| Formula | Space group | System | Method | Remark | Result |
|---|---|---|---|---|---|
| H dissociation step AlH(N(CH3)3)(ad) → Al(N(CH3)3)(ad) + H(ad) on the Al/Ni-terminated NiAl(110) slab | - | - | harmonic transition-state theory on optB88-vdW//rev-vdW-DF2 | the same calculation in rev-vdW-DF2 missed its lab check on barriers | log10(kf/s⁻¹) at 200 °C 10.1; log10(kf/s⁻¹) at 300 °C 10.6; log10(kf/s⁻¹) at 400 °C 11.0; log10 of the reverse rate constant in s⁻¹ at 300 °C, per site at unit coverages 11.4 |
| amorphous Al2O3 film surface with an areal OH density of 7.2/nm² | - | inhibitor layer of acetic acid (bound by AcOH + OH* → C2H3O2* + H2O), 1.11 nm² cell | r²SCAN+rVV10 | this method missed its lab check on layers' densities and losses; one patch of a glass that a learned potential made; the slab has a lower form | coverage-dependent reaction energy per added molecule (0 to 0.9 molecules per nm²) -0.81 eV; coverage-dependent reaction energy per added molecule (0.9 to 1.8 molecules per nm²) -0.70 eV; coverage-dependent reaction energy per added molecule (1.8 to 2.7 molecules per nm²) -0.77 eV; coverage-dependent reaction energy per added molecule (2.7 to 3.6 molecules per nm²) -0.25 eV; coverage-dependent reaction energy per added molecule (3.6 to 4.5 molecules per nm²) 0.39 eV |
| organosilicate glass (SiCOH) with one methyl group to each Si (modelled as Si22C22O33H66) | - | reaction Si-O + HCl → Si-Cl + H-O of one molecule with one Si-O bond, mean over 3 typical bonds | r²SCAN+rVV10 | barely checked against measurements; the glass is a bond-switching model; probably about 0.2 eV too low, to judge by coupled cluster on molecules | energy of the transition state with respect to the separated reactants (free molecule and glass) 1.25 eV; Ea (from the molecule's lowest state next to the bond) 1.60 eV |
| single Rh_ad on Si(111) with all top-layer Si atoms singly F-terminated | - | - | HSE06//r²SCAN+rVV10 | the same calculation in r2SCAN+rVV10 missed its lab check on barriers; it lies within the top layers, so is no ordinary adatom; may depend on the cell and k-mesh; an idealized termination | minimum activation energy for surface diffusion by hopping 1.648 eV |
| the aqueous cleavage of the Si-N bond of Si(NH2)3-NHSiH3 (a cluster model of silicon nitride) by OH⁻ with N(CH3)4⁺ | - | 3 further explicit waters, etchant at 1 mol/L, its parts already together, associative path | ωB97M-V/SMD//B3LYP-D4 | this method missed its lab check; the change with temperature is unreliable; ωB97M-V's Si-N barriers are far below those from measured etch rates | effective activation Gibbs energy at 80 °C (maximum rise above the lowest preceding minimum, reactants included) 82.8 kJ mol⁻¹; decadic logarithm of the Eyring–Polanyi rate per bond in s⁻¹ at 80 °C with the pre-formed etchant complex at 1 mol dm⁻³ 0.6 |
| the reaction AlH3(N(CH3)3)* → AlH3* + N(CH3)3* on Mo(110) precovered with 10.7 F per nm² | - | 1.12 nm² cell | harmonic transition-state theory on r²SCAN+rVV10//rev-vdW-DF2 | the same calculation in rev-vdW-DF2 missed its lab check on clean surfaces' barriers; the layer rearranges into a higher form than its reference, and a lower one may exist; an adsorbed state may be short-lived; it may split as it lands; the layer has a lower arrangement that the search missed; the barrier may be too high, as the path starts above the reactants' lowest state; only an estimate, as no saddle converged; may be too fast, as any rise to the separated fragments isn't counted | log10(kf/s⁻¹) at 200 °C -5.6; log10(kf/s⁻¹) at 300 °C -2.2; log10(kf/s⁻¹) at 400 °C 0.1 |
| disordered RuO2 layer on Ru(0001), with 3.8 OH per nm² (a model of ruthenium's native oxide) | - | reaction aniline → NHPh* + H* (by N-H scission), 1.57 nm² cell, gas at 10 Pa | transition-state theory on rev-vdW-DF2//r²SCAN+rVV10 | this method missed its lab check on sticking probabilities; its electronic state is in doubt; one patch of a glass that a learned potential made; with estimated vibrations | log10 of the rate constant from the adsorbed state in s⁻¹ at 250 °C 3.2 |
| interstitial Se inside the layer in free-standing monolayer 2H-WSe2 | - | - | rev-vdW-DF2 | the same atoms are lower as another defect; not checked against measurements | E_f(q = 0), referenced to bulk Se 5.81 eV; formation energy of the neutral defect under W-rich conditions 6.55 eV; formation energy of the neutral defect under Se-rich conditions 5.81 eV |
| α-cristobalite SiO2(101) surface with a single-silanol density of 4.9 nm⁻² | - | reaction O-MoCl4* + H2O → O-MoCl3(OH)* + HCl (co-reactant's ligand exchange; following O-H* + MoCl5 → O-MoCl4* + HCl; the grafted Mo is bonded to one O of the surface), 1.63 nm² cell | HSE06-D3(BJ)//r²SCAN+rVV10 with a ωB97M-V cluster correction | not checked against measurements | adsorption energy before reaction (negative if bound) -1.01 eV; reaction energy from separated reactants to separated products 0.13 eV; reaction energy ΔE, separated reactants → adsorbed products (before desorption) -0.29 eV; E_des (product) 0.42 eV |
| AlN(10-10) with NH2 on every surface Al and H on every surface N, one per atom | - | reaction N-H* + N-Hf(NH2)3* → (N)2Hf(NH2)2* + NH3 (condensation; following N-H* + HfCl4 → N-HfCl3* + HCl and then N-HfCl3* + NH3 → N-HfCl2(NH2)* + HCl and then N-HfCl2(NH2)* + NH3 → N-HfCl(NH2)2* + HCl and then N-HfCl(NH2)2* + NH3 → N-Hf(NH2)3* + HCl; the grafted Hf is bonded to one NH and one NH2 of the surface), 0.93 nm² cell | r²SCAN+rVV10 | not checked against measurements | ΔE to the non-interacting products (reaction energy) 1.50 eV; E_rxn to the isolated products, best site sampled -0.21 eV; reaction energy ΔE before by-product desorption, products adsorbed 0.23 eV; E_des (product) 1.27 eV |
| gas-phase reaction Si(NEt2)4 + NH3 → Si(NH2)(NEt2)3 + HNEt2 | - | - | transition-state theory on ωB97M(2)//PBE0-D3(BJ) | not checked against measurements; the barrier from the reactants' complex may be much higher | decadic logarithm of the rate per molecule (s⁻¹) at T = 200 °C with 100 Pa of the co-reactant -18.8; decadic logarithm of the rate per molecule (s⁻¹) at T = 300 °C with 100 Pa of the co-reactant -15.2; decadic logarithm of the rate per molecule (s⁻¹) at T = 400 °C with 100 Pa of the co-reactant -12.6 |
| antipolar orthorhombic (Pbca) Hf0.5Zr0.5O2 with Sn on 6.25% of the cation sites | - | stress-free, one quasi-random Hf15Zr15Sn2O64 cell | r²SCAN+rVV10 | - | effective coordination number (ECN) of Sn 6.9; mean bond length around Sn 2.130 Å; effective coordination number (ECN) of Hf 6.9; mean bond length around Hf 2.136 Å; effective coordination number (ECN) of Zr 6.8; mean bond length around Zr 2.148 Å |
| adsorbed TaBr3 on Al-terminated Al3Ta(110) | - | - | r²SCAN+rVV10//rev-vdW-DF2 | the same calculation in rev-vdW-DF2 missed its lab check | energy of adsorption (negative = exothermic) -4.07 eV; formation energy E_f with respect to solid tantalum and gaseous HBr and H2 -4.25 eV |
| wet-chemical Si-H bond oxidation by aqueous HOCl in a Si(SiH3)3-H cluster representing silicon | - | 3 further explicit waters, etchant at 1 mol/L, one-step oxidation | r²SCAN-D4/SMD//B3LYP-D4 | this method missed its lab check; the change with temperature is unreliable; B3LYP-D4 and ωB97M-V disagree, so the saddle may be misplaced | per-bond log10 TST rate (rate in s⁻¹) for 1 M etchant at T = 80 °C -0.3 |
| interstitial O2 in amorphous InGaZnO_x (In:Ga:Zn = 1:1:4) | - | at a site beside a void where it rests at charge 0 as a triplet O2 molecule, with O bonded to no metal, and O bonded to no metal | hybrid DFT (HSE06) | a learned potential made the glass; not checked against measurements, and a related check on crystals missed; one site in one model | (0/2-) defect level below the bottom of the conduction band 0.53 eV; (0/1-) defect level below the bottom of the conduction band 0.79 eV; (1-/2-) defect level below the bottom of the conduction band 0.27 eV |
| Cu2O(100) with 5.6 bridging OH per nm² (a model of copper's native oxide) versus methylated amorphous SiO2 (a model of SiOCH), with 2.8 Si-CH3 and 1.4 OH per nm² | - | initial uptake of bis(ethylcyclopentadienyl)ruthenium after the inhibitor ethanol (100 Pa; a layer with a one-molecule gap in each cell wherever it stays), precursor at 10 Pa | transition-state theory on HSE06-D3(BJ)//r²SCAN+rVV10 (no better than guessing on published processes) | r2SCAN+rVV10 missed its lab check on sticking probabilities; first steps on ideal surfaces, not a film's selectivity; one patch of a glass that a learned potential made; the slab may have a lower form; this approach missed its lab check on selectivity; uptake on SiOCH is rough; uptake on oxidised Cu is rough | orders of magnitude in uptake-rate ratio, oxidized Cu over SiOCH, at 250 °C 1.8; orders of magnitude in uptake-rate ratio, oxidized Cu over SiOCH, at 350 °C 0.9 |
| gas-phase dissociation Ru(allyl)2(CO) → Ru(allyl)2 + CO | - | - | B2GP-PLYP-D3(BJ)//ωB97X-D3(BJ) | not checked against measurements; a ground state's spin is unsure | BDE(0 K) 2.09 eV |
| ionizing electron–SnCl(OH)3 collision in the gas phase that yields the SnCl(OH)2 cation, a neutral OH fragment and 2 free electrons | - | - | ωB97M-V//ωB97X-D3(BJ) | not checked against measurements | thermodynamic energy threshold E_thr at 0 K 11.97 eV |
| orthorhombic Pca2_1 ZrO2:Al (6.25% of cation sites) with compensating vacancies on 1.56% and additional uncompensated vacancies on 1.56% of the O sites | - | stress-free, one quasi-random Zr30Al2O62 cell, single domain, axis 1 the long one and 3 along the polarization as counted from fluorite | r²SCAN+rVV10 | not checked against measurements | piezoelectric modulus e33 -1.72 C/m2; piezoelectric modulus e31 -1.79 C/m2; piezoelectric modulus e32 -1.83 C/m2; piezoelectric modulus e15 -0.41 C/m2; piezoelectric modulus e24 0.84 C/m2 |
| cubic diamond (carbon) | - | pair made of an O substitutional and a Ge substitutional, in its lowest form at each charge | DD-r²SCAN | - | Ω_rel at q = 0 12.3 Å3; min. slope of formation energy vs. (001) biaxial tensile strain across orientational variants of the defect, charge 0 -794 meV/%; max. slope of formation energy vs. (001) biaxial tensile strain across orientational variants of the defect, charge 0 -349 meV/%; lowest slope of formation energy vs. tensile strain among defect orientations, uniaxial stress along [110], charge 0 -504 meV/%; rate of change of the formation energy with uniaxial-stress tensile strain along [110], q = 0, highest value over orientations -80 meV/% |
| bixbyite indium(III) oxide | Ia-3 | S-for-O substitution, charge +2, atom: S with 1 O at 1.68 Å and 3 In at 2.37 to 2.63 Å, part of the defect | PBEsol ΔSCF on r²SCAN geometries | such values missed their lab check, which had only other elements | S 2p binding energy minus that of sulfur substituting for oxygen in charge state 0 2.67 eV |
| antipolar Pbca-Hf0.5Zr0.5O2 with 6.25% of the host cations replaced by cerium | - | clamped to the polar phase's (111) plane at 0% biaxial strain, in its own lowest orientation, one quasi-random Hf15Zr15Ce2O64 cell | HSE06 on r²SCAN+rVV10 geometries | not checked against measurements | calculated E_gap (counting any defect levels) 4.12 eV |
| amorphous In-Ga-Zn oxide (In:Ga:Zn = 1:1:2) | - | O atom (bonded to 1 In and 3 Zn at 1.92 to 2.31 Å), defect-free, quenched sample 3 | LAK on r²SCAN geometries | such values missed their lab check; a learned potential made the glass | ¹⁷O quadrupolar coupling constant C_Q -1.11 MHz |
| Tl solute at the Σ9(221)[1-10] STGB in fcc Au | - | substituting for Au 2.5 Å from the boundary plane, one solute atom per 0.77 nm² | DFT (r2SCAN) | this method missed its lab check | impurity segregation energy with respect to the substitutional position in bulk Au (negative = attractive) -0.33 eV |